First-principles data

crystal & space group & system & theory & remark & isotropic ²⁹Si hyperfine coupling a [MHz] & axial ²⁹Si hyperfine coupling b (A∥ = a + 2b) [MHz] \\
\hline
diamond cubic Si & Fd-3m & Au on Si's site next to N on Si's site, charge -1, spin 1/2, about Cs symmetry, nucleus: Si with 4 Si at 2.36 Å, 5.87 Å from the atom with the most spin, mean of 2 alike & DD-PBE0 on HSE06 geometries & the isotropic part lacks core polarization & -10.4 & -1.94 \\